DFT results

HSE06@PBE run on In2AlAs3 in I-4m2, on the lattice of In2AlP3 finished: calculated smallest direct gap = 1.740 eV
PET-MAD-S 1.6 (machine-learned potential) run on Al4P3N in #160 (remark: without LO-TO splitting) finished: top optical phonon = 704 cm⁻¹
PBEsol run on zinc-blende InP in F-43m, -2% uniaxial strain along [111] finished: bulk modulus = 70 GPa [measured: unstrained InP (F-43m): bulk modulus 72.9 GPa]
PET-OMat-S (machine-learned potential) run on CdZn2SSe2 in #119 (remark: doubtful) finished: mean lattice thermal conductivity at 300 K = 6.140 W/(m K), lattice thermal conductivity across the c axis at 300 K = 6.581 W/(m K), mean lattice thermal conductivity at 300 K with a single isotope of each element = 6.293 W/(m K)